DFT results

DFT (LDA) predicts that W2Nb2S7Se (space group Pm) (-3.6% uniaxial strain along [100], other dimensions held) (remark: doubtful) has a density of states within about 0.4 eV of the Fermi energy of 0.455 states/eV per atom.

DFT-PBE gives W5Ge3 (space group P63/mcm) (+1% biaxial strain in the (10-10) plane) a density of states within about 0.4 eV of the Fermi energy of 0.688 states/eV per atom.

DFT-PBE gives RhIrO4 (space group Pmn21) (+2.25% uniaxial strain along [100], other dimensions held) a density of states within about 0.4 eV of the Fermi energy of 0.522 states/eV per atom.

DFT-PBE gives TaTiO4 (space group Pmn21) (+2% biaxial strain in the (100) plane) a density of states within about 0.4 eV of the Fermi energy of 0.454 states/eV per atom, a spin polarization near the Fermi level of 38.18 %, a maximum atom-resolved spin moment of 0.426 Bohr magnetons, a strain energy E_s of 8.749 meV per atom and a mean biaxial stress (tension positive) of 6.252 GPa.

vdW-DF-cx predicts that RuPbS4 (space group Cmmm) has a density of states within about 0.4 eV of the Fermi energy of 0.998 states/eV per atom and a maximum atom-resolved spin moment of 0.001 Bohr magnetons.

DFT-PBEsol gives GeSi7C7Sn (space group P3m1) (+0.5% uniaxial strain along [0001]) a density of states within about 0.4 eV of the Fermi energy of 0.141 states/eV per atom, a strain energy E_s of 0.381 meV per atom and a stress along the uniaxial loading direction (positive for tension) of 2.047 GPa.

LDA (VWN) predicts that Ti3TaNb4Ru8 (space group P4mm) has a density of states within about 0.4 eV of the Fermi energy of 0.780 states/eV per atom.

rev-vdW-DF2 gives AlP2N3 (space group C2/m) a density of states within about 0.4 eV of the Fermi energy of 0.154 states/eV per atom.

optB88-vdW predicts that ZrTiTe4 (space group Cmc21) has a density of states within about 0.4 eV of the Fermi energy of 0.640 states/eV per atom.

DFT-PBE predicts that HfTi2W3N6 (space group P3m1) (-2% biaxial strain in the (0001) plane) has a density of states within about 0.4 eV of the Fermi energy of 0.353 states/eV per atom.

DFT-PBEsol gives Pb2Ag5O6 (space group P-31m) a density of states within about 0.4 eV of the Fermi energy of 0.116 states/eV per atom.

DFT-r2SCAN gives Ti5ZrN6 (space group C2/m) a density of states within about 0.4 eV of the Fermi energy of 0.415 states/eV per atom.

DFT-PBEsol predicts that NiAs-type MnSb (space group P63/mmc) (no spin) has a density of states within about 0.4 eV of the Fermi energy of 1.155 states/eV per atom.

DFT (LDA) predicts that Cu2Ca3O4Cl2 (space group I4/mmm) (remark: doubtful) has a density of states within about 0.4 eV of the Fermi energy of 0.138 states/eV per atom.

DFT-PBE predicts that PdPtCoMn (space group Pmm2) (-1.5% uniaxial strain along [100]) has a density of states within about 0.4 eV of the Fermi energy of 1.034 states/eV per atom, a maximum atom-resolved spin moment of 3.591 Bohr magnetons, a strain energy E_s of 2.524 meV per atom and a stress along the uniaxial loading direction (positive for tension) of -3.760 GPa.

DFT-PBE gives Nb3AsP2 (space group Cm) (Cm order with 25% unlike pairs) a density of states within about 0.4 eV of the Fermi energy of 0.287 states/eV per atom.

RPBE predicts that HfTi2N3 (space group C2/m) (C2/m order) has a density of states within about 0.4 eV of the Fermi energy of 0.430 states/eV per atom and a ΔE vs. Immm order of 1.140 meV per atom.

LAK gives NiCo4Si10 (space group Immm) a density of states within about 0.4 eV of the Fermi energy of 0.261 states/eV per atom.

DFT-PBEsol gives CuCr2S4 (space group Fd-3m) (started as I41/amd) a density of states within about 0.4 eV of the Fermi energy of 0.414 states/eV per atom, a spin polarization near the Fermi level of 81.55 % and a maximum atom-resolved spin moment of 2.645 Bohr magnetons.

DFT-PBEsol predicts that Nb6CN2 (space group P312) has a density of states within about 0.4 eV of the Fermi energy of 0.367 states/eV per atom.

WC gives Mo2Ni3P (space group P63/mmc) (-1.5% biaxial strain in the (10-10) plane) a density of states within about 0.4 eV of the Fermi energy of 0.823 states/eV per atom.

PBE+D3(BJ) gives ReMo3S8 (space group Pmm2) (-2% biaxial strain in the (010) plane) a density of states within about 0.4 eV of the Fermi energy of 0.226 states/eV per atom, a strain energy E_s of 10.89 meV per atom and a mean biaxial stress (tension positive) of -5.107 GPa.

DFT (LDA) gives Co8MoNb3 (space group P-4m2) (at 3 GPa) a density of states within about 0.4 eV of the Fermi energy of 1.638 states/eV per atom and a maximum atom-resolved spin moment of 0.000 Bohr magnetons.

WC predicts that W5ZrN6 (space group P-31m) (+1% uniaxial strain along [1-100]) has a density of states within about 0.4 eV of the Fermi energy of 0.434 states/eV per atom.

DFT-PBE predicts that NbHfN2 (space group Imma) (at 5 GPa) has a density of states within about 0.4 eV of the Fermi energy of 0.356 states/eV per atom.

DFT-PBE predicts that AlNbTi2C2 (space group P3m1) (at 9 GPa) has a density of states within about 0.4 eV of the Fermi energy of 0.318 states/eV per atom.

r²SCAN+rVV10 predicts that Al4MoTi (space group P2/c) has a density of states within about 0.4 eV of the Fermi energy of 0.589 states/eV per atom.

TPSS predicts that Ti8Si7Ge (space group P2/m) (+2.4% uniaxial strain along [100]) has a density of states within about 0.4 eV of the Fermi energy of 0.585 states/eV per atom.

DFT-PBE predicts that Ti2ZrHfN4 (space group Cmme) has a density of states within about 0.4 eV of the Fermi energy of 0.399 states/eV per atom and a ΔE vs. I-4m2 order of -4.628 meV per atom.

WC predicts that Ti4ZrHf3Si8 (space group Pm) (remark: doubtful: the average over energy may be far from the value at the Fermi level itself, and can even change the other way) has a density of states within about 0.4 eV of the Fermi energy of 0.364 states/eV per atom.

DFT-PBE gives OsFeSr2O6 (space group P4/mmm) (P4/mmm order with 33% unlike pairs) (remark: doubtful) a density of states within about 0.4 eV of the Fermi energy of 0.435 states/eV per atom and a maximum atom-resolved spin moment of 3.366 Bohr magnetons.

DFT-PBEsol gives V3RuO8 (space group Cmmm) (remark: doubtful) a density of states within about 0.4 eV of the Fermi energy of 0.553 states/eV per atom, a spin polarization near the Fermi level of 43.47 % and a maximum atom-resolved spin moment of 0.536 Bohr magnetons.